Within PBE, a sheet of BiTeCl (+1.6% uniaxial strain along a shortest lattice vector, other dimensions held) is found to have a calculated smallest direct gap of 1.794 eV. PtHgPb (space group No. 74) (fixed PtAlPb cell) was studied in PBE, where its density of states within about 0.2 eV of the Fermi level equals 0.417 states/eV per atom. Within r²SCAN, Hf₄PtCd (space group No. 12) is found to have a lattice constant a of 11.80 Å, a lattice constant b of 3.276 Å, a lattice constant c of 6.530 Å, a density of 13.95 g/cm³, a mean distance to the nearest neighbour of 2.922 Å and a β of the conventional cell of 105.6 °. Within PBE, YCoAs (space group No. 194) is found to have a volume of 18.4 Å³/atom. Within PBE, ScBN2 (space group P4/mmm) (at 6 GPa) is found to have a volume of 9.1 Å³/atom. Within LDA, SnGeO₂ (space group No. 36) is found to have a hole mass (harmonic mean over directions) of 0.893 m_e. CeRu₂Si₂ (space group No. 139) ((001)-plane biaxial strain: -1.5%, cell clamped out of plane) was studied in SevenNet-0 (machine-learned potential), where its energy relative to the unstrained cell equals 8.590 meV/atom and its mean in-plane stress, positive in tension equals -5.479 GPa. Within SevenNet-l3i5 (machine-learned potential), HfZrWN3 (space group P3m1) is found to have an elastic constant C44 of 90.87 GPa, a Poisson's ratio (Hill average) of 0.391, a longitudinal speed of sound in a polycrystal of 5.753 km/s, a transverse speed of sound in a polycrystal of 2.438 km/s and an elastic Debye temperature of 363.9 K.